## Ni2AsSe3 (space group P-3m1, #164)
r2SCAN+rVV10 results
resistivity times mean free path along worst axis: 21.1 ×10⁻¹⁶ Ω m²

## FeMn (space group Cm, #8)
r²SCAN results
resistivity times mean free path along worst axis: 98.1 ×10⁻¹⁶ Ω m²